{"formula": "TS of the ligand exchange ReF6(g) + SiH(CH3)3(g) → ReHF5(g) + SiF(CH3)3(g)", "case": "doublet reaction channel", "xc": "ωB97X-D3(BJ)", "length of the breaking Re–F bond [Å]": 1.98, "Mayer bond order of the scissile rhenium–fluorine bond": 0.67, "length of the breaking Si–H bond [Å]": 1.65, "Mayer bond order of the scissile silicon–hydrogen bond": 0.38, "length of the forming Re–H bond [Å]": 1.73, "Mayer bond order of the forming Re-H bond": 0.54}